compound & symmetry & functional & remark & result \\
\hline
Ir3Co4 & Imm2, no. 44 & hybrid DFT (HSE06) & not the ground state & density of states within about 0.2 eV of the Fermi level 0.499 states/eV per atom; spin polarisation near the Fermi level -14.45 %; largest spin moment on one atom 2.244 μB \\
KLuTe2 & P63/mmc, no. 194 & DFT (LDA) & - & volume 32.0 Å³ per atom \\